r2SCAN+rVV10 predicts that BiAlO3 [No. 14] has a rigidity modulus of 40 GPa and an E of 99 GPa. r2SCAN+U gives Cr2TiO5 [No. 63] a rigidity modulus of 94 GPa and an E of 242 GPa. r²SCAN predicts that SmAcO2I2 [Pmma] has a rigidity modulus of 17 GPa and an E of 40 GPa. r²SCAN gives Mo20FeSi42 [No. 3] a rigidity modulus of 160 GPa and an E of 385 GPa. r2SCAN+rVV10 gives MoTeSe [No. 187] a rigidity modulus of 31 GPa and an E of 75 GPa. r²SCAN gives InTa6C3Se6 [No. 162] a rigidity modulus of 31 GPa and an E of 78 GPa. r²SCAN predicts that Ti3O5 [No. 12] has a rigidity modulus of 82 GPa and an E of 215 GPa. r2SCAN+U gives BiFeO3 [No. 54] a rigidity modulus of 33 GPa and an E of 86 GPa. r2SCAN+rVV10 gives Li2GeSe3 [No. 14] a rigidity modulus of 13 GPa and an E of 33 GPa. r²SCAN predicts that wurtzite ZnTe has a rigidity modulus of 25 GPa and an E of 64 GPa. Experiment gives ZnTe (F-43m) a shear modulus of 23.5 GPa and a Young's modulus of 60 GPa (polycrystal, 298 K). GGA-PBEsol gives Hf2TaSi2 [P4/mbm] a rigidity modulus of 120 GPa and an E of 294 GPa. r²SCAN predicts that TaCo4Al3 [No. 139] has a rigidity modulus of 119 GPa and an E of 297 GPa.